Q: What does DFT-HSE06 give for Cd on Ga's site next to Mg on Ga's site in wurtzite GaN in P63mc (charge 0, spin 1, about Cs symmetry, nucleus: Ga with 4 N at 1.93 to 1.96 Å, 5.2 Å from the atom with the most spin)?
A: The e²qQ/h for ⁶⁹Ga is 11.0 MHz, the asymmetry parameter of the electric-field-gradient (EFG) tensor is 0.42, the atomic spin population (Voronoi partitioning) is -0.004 electrons, the s-orbital spin population in the atom's PAW sphere is -0.005 electrons, the net p-electron spin within the atom's projector augmented-wave sphere is -0.007 electrons and the d-orbital spin population in the atom's PAW sphere is 0.009 electrons.

Task: estimate the DD-PBE0 on HSE06 geometries result for Rh incorporated on the Ga sublattice in monoclinic gallium oxide (charge +2, spin 1, on the Ga site with 6 O at a mean 2.00 Å, about Cs symmetry, nucleus: Ga with 4 O at 1.81 to 1.91 Å, 3.41 Å from the atom with the most spin, mean of 2 alike).
Answer: e²qQ/h for ⁶⁹Ga 28.6 MHz and atomic spin population (Voronoi partitioning) -0.001 electrons